Simulation summary

Formula	Case	Method	Remark	Result
interstitial O near the interface of SiO2 on the polar faces of Al0.25Ga0.75N	2.4 Å into the Al0.25Ga0.75N from interface 2, the N face, (000-1), of Al0.25Ga0.75N against SiO2, bonded to 2 Al + 2 Ga at charge +2, bonded to 2 Al + 1 Ga at charge -2	HSE	one site in one model	M_tot (spin) for charge state 0 0.00 Bohr magnetons; O–N bond length, the shortest bond of the O atom, in charge state 0 1.452 Å; IAO charge of the O atom, charge state 0 -0.54 e
one Br atom on suspended single-layer 1H-MoS2 with one upper-face S replaced by O	at the maximum of the minimum-energy path through the sheet	rev-vdW-DF2 on r2SCAN+rVV10 geometries	bonds of the sheet break open; new bonds form within the sheet	net spin magnetisation 1 Bohr magnetons
interstitial Sc atom in a-SiC:H with 42% H	q = +1, ensemble mean over amorphous models, lowest-energy site in each	r²SCAN	the glass is a bond-switching model	M_tot 0.0 Bohr magnetons
N_O substitutional defect near the SiO2/GaN interface, polar-face model	interface 2 between GaN (N face, (000-1)) and amorphous SiO2, 6.0 Å into the SiO2, 2 Si nearest neighbours	HSE	one site in one model	M_tot (spin) for charge state +1 2 Bohr magnetons; N–Si bond length, the shortest bond of the N atom, in charge state +1 1.839 Å; IAO charge of the N atom, charge state +1 -0.32 e; maximum Hirshfeld spin moment on a single atom (N), charge state +1 1.59 Bohr magnetons